monoclinic Ag2 F6 P1 (space group C2/c) was studied in r²SCAN, where its real part of the relative permittivity at 633 nm equals 2.0 and its imaginary part of the dielectric function at 633 nm equals 0.05.